Simulation summary

Q: What does vdW-DF-cx give for ordered InFeS0.5Te1.5 (space group P3m1, No. 156)?
A: The net moment is 0.6 μB/atom.

Q: What does r2SCAN+rVV10 give for SnGe8C7 (space group P3m1)?
A: The energy of formation is 0.7 eV/atom.

Q: What does TPSS give for TiSi2O6 (space group C2, No. 5)?
A: The calculated band gap is 4.6 eV.

Q: What does PBEsol+DMFT give for BaRuPF (space group P4/nmm) (+2% uniaxial strain along [100], other dimensions held)?
A: The calculated band gap is 0.0 eV.

Q: What does HSE06 give for Mg2HgS2Se (space group P3m1, No. 156)?
A: The calculated band gap is 1.6 eV.

Q: What does r2SCAN+rVV10 give for Mo3VTe8 (space group Pmm2)?
A: The bulk modulus is 37 GPa.

Q: What does r2SCAN give for AlCd3Pd4 (space group I4/mmm, No. 139)?
A: The lattice constant a is 4.291 Å, the density is 10.08 g/cm³ and the mean distance to the nearest neighbour is 2.742 Å.

Q: What does PBEsol give for AlCu (space group P-6m2, No. 187)?
A: The density of states within about 0.2 eV of the Fermi level is 0.270 states/eV per atom, the mean Fermi velocity is 11.60 10⁵ m/s and the energy relative to the Cmcm structure is 178.3 meV/atom.